Computed values

r2SCAN meta-GGA run on ScCuSn [F-43m] finished: mass density = 6.34 g/cm³, decomposition energy ΔEd (compound minus competing phases) = -134 meV atom⁻¹, E_coh per atom = 4.32 eV/atom, DOS(EF) = 0.15 per eV per atom
r2SCAN meta-GGA run on La2Pd2O7 [Fd-3m] finished: mass density = 6.90 g/cm³, decomposition energy ΔEd (compound minus competing phases) = -33 meV atom⁻¹, E_coh per atom = 5.29 eV/atom
r2SCAN+rVV10 run on MnIn₃₁As₃₁Se [R3m] finished: mass density = 5.57 g/cm³, decomposition energy ΔEd (compound minus competing phases) = 9 meV atom⁻¹, E_coh per atom = 3.23 eV/atom, DOS(EF) = 0.00 per eV per atom
r2SCAN meta-GGA run on Zr₂TaWC₄ [R3̄m] finished: mass density = 10.53 g/cm³, decomposition energy ΔEd (compound minus competing phases) = 67 meV atom⁻¹, E_coh per atom = 7.90 eV/atom, DOS(EF) = 0.31 per eV per atom
r2SCAN+D4 run on PrSiC₆ [P6/mmm] finished: mass density = 4.17 g/cm³, DOS(EF) = 0.253 per eV per atom
r2SCAN meta-GGA run on CaGa2O4 [P21/m] finished: mass density = 5.11 g/cm³, E_coh per atom = 5.17 eV/atom
r2SCAN meta-GGA run on CaPt₂Al₂ [I4/mmm] finished: mass density = 8.59 g/cm³, decomposition energy ΔEd (compound minus competing phases) = -23 meV atom⁻¹, E_coh per atom = 5.23 eV/atom, DOS(EF) = 0.39 per eV per atom
vdW-DF-cx run on alpha-PbO [P4/nmm] finished: mass density = 9.34 g/cm³, decomposition energy ΔEd (compound minus competing phases) = -188 meV atom⁻¹; vs expt.: density = 9.35 g/cm³ (litharge (tetragonal))
r2SCAN meta-GGA run on CaCu3Pt4O12 [Im-3] finished: mass density = 9.46 g/cm³, decomposition energy ΔEd (compound minus competing phases) = 38 meV atom⁻¹
r2SCAN+rVV10 run on HfZr2N3 [I4/mmm] finished: mass density = 9.42 g/cm³, decomposition energy ΔEd (compound minus competing phases) = 40 meV atom⁻¹, E_coh per atom = 7.52 eV/atom, DOS(EF) = 0.30 per eV per atom
r2SCAN meta-GGA run on Ni₃CuGaGe [P6̄m2] finished: mass density = 9.00 g/cm³, decomposition energy ΔEd (compound minus competing phases) = 98 meV atom⁻¹, E_coh per atom = 4.27 eV/atom, DOS(EF) = 0.50 per eV per atom
r2SCAN meta-GGA run on GeSb₄S₈ [F4̄3m] finished: mass density = 3.93 g/cm³, E_coh per atom = 3.18 eV/atom
r2SCAN meta-GGA run on TiB₄ [P6/mmm] finished: mass density = 3.90 g/cm³, decomposition energy ΔEd (compound minus competing phases) = 344 meV atom⁻¹, E_coh per atom = 6.22 eV/atom, DOS(EF) = 0.26 per eV per atom
r2SCAN meta-GGA run on Nb₁₂BeAl₄SiC₆ [P6̄] finished: mass density = 6.47 g/cm³, decomposition energy ΔEd (compound minus competing phases) = 77 meV atom⁻¹, E_coh per atom = 6.62 eV/atom, DOS(EF) = 0.39 per eV per atom
r2SCAN+rVV10 run on Nd₃AsSe₃ [P2₁3] finished: mass density = 7.02 g/cm³, decomposition energy ΔEd (compound minus competing phases) = 7 meV atom⁻¹
r2SCAN meta-GGA run on Ba2AlNbO6 [P63mc] finished: mass density = 6.02 g/cm³, decomposition energy ΔEd (compound minus competing phases) = 41 meV atom⁻¹, E_coh per atom = 6.31 eV/atom
r2SCAN+rVV10 run on Ba2AgSbTe [P63/mmc] finished: mass density = 5.86 g/cm³, E_coh per atom = 3.98 eV/atom
r2SCAN+rVV10 run on sulvanite-type Cu3VTe4 [P-43m] finished: mass density = 6.25 g/cm³, decomposition energy ΔEd (compound minus competing phases) = -28 meV atom⁻¹, E_coh per atom = 3.69 eV/atom
r2SCAN+rVV10 run on NaAlTe₂ [Fdd2] finished: mass density = 4.03 g/cm³, E_coh per atom = 3.28 eV/atom
r2SCAN meta-GGA run on CuVS₃ [Pmn2₁] finished: mass density = 3.23 g/cm³, decomposition energy ΔEd (compound minus competing phases) = 121 meV atom⁻¹, E_coh per atom = 4.17 eV/atom
r2SCAN meta-GGA run on InGaO3 [Pna21] finished: mass density = 6.49 g/cm³, decomposition energy ΔEd (compound minus competing phases) = 38 meV atom⁻¹, E_coh per atom = 4.68 eV/atom
r2SCAN meta-GGA run on AuGa [Pnma] finished: mass density = 12.48 g/cm³, decomposition energy ΔEd (compound minus competing phases) = -19 meV atom⁻¹, E_coh per atom = 3.35 eV/atom, DOS(EF) = 0.24 per eV per atom
r2SCAN meta-GGA run on Ba3Nb6Si4O26 [P31m] finished: mass density = 4.51 g/cm³, decomposition energy ΔEd (compound minus competing phases) = -17 meV atom⁻¹, E_coh per atom = 6.63 eV/atom
r2SCANh run on CuTiRuO6 [Cmmm] finished: mass density = 5.64 g/cm³, decomposition energy ΔEd (compound minus competing phases) = 86 meV atom⁻¹